According to DFT-r2SCAN, a Ge vacancy near the SiO2/strained Si0.75Ge0.25(110) interface (in-plane lattice parameter of Si) (d = 4.6 Å from interface 2 into Si0.75Ge0.25, NN: 4 Si) (remark: one site in one model; the defect moves or rebonds away from this site; the same calculation in HSE06 missed its lab check) has a (+1/-2) charge transition level above the VBM of Si0.75Ge0.25 of 0.18 eV.